Calculated properties

(H3O)CdCl3(101) slab in Pnma, top layer Cl, then 2 Cl; r2SCAN+rVV10; out-of-plane displacement of outer chlorine atoms (positive away from the slab centre): 0.50 angstrom